DFT results

Task: estimate the PBEsol result for ordered Cd0.5Zn0.5S (space group P3m1, no. 156) (cell parameters taken from CdZnSe2).
Answer: frequency of the lowest Γ-point optical mode (negative values denote imaginary frequencies) 61.79 cm-1

Q: What does MACE-MPA-0 (machine-learned potential) give for FeRu3Zn2Pb2 intermetallic (space group I4mm, no. 107)?
A: The frequency of the lowest Γ-point optical mode (negative values denote imaginary frequencies) is -27.38 cm-1.

Q: What does PET-MAD-S 1.6 (machine-learned potential) give for ordered Si0.5Sn0.5 (space group P-3m1, no. 164)?
A: The frequency of the lowest Γ-point optical mode (negative values denote imaginary frequencies) is 55.87 cm-1.

Task: estimate the r2SCAN result for ordered Al1.5Ga0.5O3 (space group Cm, no. 8) (under biaxial strain of +4.5% in the (010) plane).
Answer: frequency of the lowest Γ-point optical mode (negative values denote imaginary frequencies) 150.8 cm-1

Q: What does MEAM (force field) give for Cr2Fe2Ni intermetallic (space group Fmm2, no. 42)?
A: The frequency of the lowest Γ-point optical mode (negative values denote imaginary frequencies) is 70.82 cm-1.

Q: What does PBE give for PtMg2 (space group Fm-3m)?
A: The frequency of the lowest Γ-point optical mode (negative values denote imaginary frequencies) is 192.6 cm-1.

Task: estimate the PBEsol result for ordered Hf0.5Zr0.5N (space group P4/mmm, no. 123) (uniaxial [100] strain of -1%).
Answer: frequency of the lowest Γ-point optical mode (negative values denote imaginary frequencies) 177.6 cm-1

Task: estimate the SevenNet-0 (machine-learned potential) result for PbAl2ZrO6 (lead aluminum zirconium oxide) (space group R32, no. 155).
Answer: frequency of the lowest Γ-point optical mode (negative values denote imaginary frequencies) -218.8 cm-1

Q: What does PET-OMAD-S (machine-learned potential) give for VMo4Si10 (space group I4/mmm)?
A: The frequency of the lowest Γ-point optical mode (negative values denote imaginary frequencies) is 84.58 cm-1.

Q: What does SevenNet-l3i5 (machine-learned potential) give for Rb2ZnPtCl6 (rubidium zinc platinum chloride) (space group P-3m1, no. 164)?
A: The frequency of the lowest Γ-point optical mode (negative values denote imaginary frequencies) is 24.58 cm-1.

Task: estimate the r2SCAN result for hexagonal magnesium diboride.
Answer: frequency of the lowest Γ-point optical mode (negative values denote imaginary frequencies) 343.2 cm-1

Task: estimate the PBE+U+D3(BJ) result for ordered W0.5Mo0.5O2 (space group P-6m2, no. 187).
Answer: frequency of the lowest Γ-point optical mode (negative values denote imaginary frequencies) 23.93 cm-1

Q: What does PBE give for HfZrSiO6 (space group P3m1)?
A: The frequency of the lowest Γ-point optical mode (negative values denote imaginary frequencies) is -313.2 cm-1, the mean electronic dielectric constant ε∞ is 5.528, the direction-averaged n(0) is 2.351 and the Δn (ne − no) is 0.036.

Task: estimate the PET-OMAD-S (machine-learned potential) result for Sc3Y2N5 (scandium yttrium nitride) (space group I4/mmm, no. 139).
Answer: frequency of the lowest Γ-point optical mode (negative values denote imaginary frequencies) 126.0 cm-1

Task: estimate the PET-OMAD-S (machine-learned potential) result for Rb2PtCl4 (rubidium tetrachloroplatinate) (space group P4/mmm, no. 123) (cell parameters taken from Cs2PtCl4).
Answer: frequency of the lowest Γ-point optical mode (negative values denote imaginary frequencies) 43.12 cm-1

Task: estimate the PBEsol result for Na4AgTl3 intermetallic (space group P-4m2, no. 115).
Answer: frequency of the lowest Γ-point optical mode (negative values denote imaginary frequencies) 30.41 cm-1

Task: estimate the MACE-MPA-0 (machine-learned potential) result for Cu2ScAl3O8 (copper scandium aluminum oxide) (space group R-3m, no. 166).
Answer: frequency of the lowest Γ-point optical mode (negative values denote imaginary frequencies) 138.5 cm-1

Task: estimate the r2SCAN result for 1T-platinum ditelluride (under biaxial strain of -1.5% in the (10-10) plane).
Answer: frequency of the lowest Γ-point optical mode (negative values denote imaginary frequencies) 105.7 cm-1

Q: What does revPBE give for MgSiNSb (space group P3m1, no. 156)?
A: The frequency of the lowest Γ-point optical mode (negative values denote imaginary frequencies) is 122.2 cm-1.

Task: estimate the AM05 result for ordered Sr0.5Ba0.5H2 (space group P4/mmm, no. 123).
Answer: frequency of the lowest Γ-point optical mode (negative values denote imaginary frequencies) 92.43 cm-1

Q: What does LDA give for ordered GaP0.75Sb0.25 (space group Amm2, no. 38)?
A: The frequency of the lowest Γ-point optical mode (negative values denote imaginary frequencies) is 40.00 cm-1.

Q: What does PBE+D3(BJ) give for ordered In0.75Ga0.25Se (space group Cm, no. 8) (uniaxial [010] strain of +3.6%)?
A: The frequency of the lowest Γ-point optical mode (negative values denote imaginary frequencies) is 40.15 cm-1.

Task: estimate the PBEsol result for HgCd3S2Se2 (space group Pmm2, no. 25).
Answer: frequency of the lowest Γ-point optical mode (negative values denote imaginary frequencies) 24.99 cm-1

Q: What does PBEsol give for ST12 germanium (uniaxial [110] strain of +2.4%)?
A: The frequency of the lowest Γ-point optical mode (negative values denote imaginary frequencies) is 49.25 cm-1.